DFT results

| Compound | Case | expt. | Functional | Electron effective mass m* [m0] |
|---|---|---|---|---|
| γ-Si3N4 | P = 4 GPa | Si3N4 (amorphous): electron mass 0.5 m_e (film, approximate value) | GFN1-xTB (tight binding) | 1.07 |